First-principles data

| crystal | symmetry | system | method | remark | result |
|---|---|---|---|---|---|
| TiSi2 | Cmcm | slip by [001] on (010), between atomic planes 1.58 Å apart, axes a < c < b | RPBE on r2SCAN geometries | not checked against measurements | unstable stacking fault energy (relaxed only along the normal) 2077 mJ/m² |
| ZrB2 | P6/mmm | slip by 1/3[11-20] on (0001), between atomic planes 1.78 Å apart | r2SCAN | not checked against measurements | unstable stacking fault energy (also relaxed sideways) 2971 mJ/m²; fraction of the slip at the energy's maximum (also relaxed sideways) 0.38 |
| ZnO (zinc oxide) | P6₃mc | slip by 1/3[1̄21̄0] on the (101̄0) plane, short-spacing cut, adjacent atomic layers separated by 0.93 Å | r2SCAN | not checked against measurements | unstable stacking fault energy (also relaxed sideways) 1534 mJ/m²; fraction of the slip at the energy's maximum (also relaxed sideways) 0.5 |
| AlSb | F-43m | slip by 1/2[1-10] on (111), in the shuffle set, under 3% compressive strain along the plane's normal, counting the work against that constant stress | LDA on r2SCAN geometries | not checked against measurements | unstable stacking fault energy (also relaxed sideways) 700 mJ/m² |